DFT results

Task: estimate the DFT-r2SCAN result for GdIr2 (Fd-3m).
Answer: shear modulus 88 GPa and Young's modulus 232 GPa

Task: estimate the r2SCAN+U result for monoclinic Mn₂CrO₆ (P2₁/c, monoclinic).
Answer: net moment 0.00 μB per atom

Q: What does DFT-r2SCAN give for monoclinic CsTlTa₂S₆ (Cm, monoclinic)?
A: The volume is 29.7 Å³ per atom.

Q: What does DFT-r2SCAN give for Cu2MgTcO4 (C2/c)?
A: The volume is 11.7 Å³ per atom.